r2SCAN + SOC gives AlAgFr₂Cl₆ (Fm-3m) a r2SCAN gap with the coupling of 2.85 eV. r2SCAN + SOC predicts that NbOF₃ (P-1) has a r2SCAN gap with the coupling of 4.37 eV.